Within r2SCAN, ordered W2Al0.75Ga0.25 (Immm) (remark: doubtful: the average over energy may be far from the value at the Fermi level itself, and can even change the other way) is found to have an electronic DOS in a window of about ±0.4 eV centered on the Fermi energy of 0.602 states/eV per atom.
Within r²SCAN+D3(BJ), Nb2TiSnS8 (P-1) (+1.5% uniaxial strain along [001]) is found to have an electronic DOS in a window of about ±0.4 eV centered on the Fermi energy of 0.418 states/eV per atom, a strain energy of 1.755 meV/atom and a uniaxial stress σ (positive in tension) of 1.815 GPa.
Within r²SCAN+rVV10, TiTaC2 (P-3m1) is found to have an electronic DOS in a window of about ±0.4 eV centered on the Fermi energy of 0.250 states/eV per atom.
ordered NbSe1.5Te0.5 (P-6m2) was studied in MS2, where its electronic DOS in a window of about ±0.4 eV centered on the Fermi energy equals 0.785 states/eV per atom.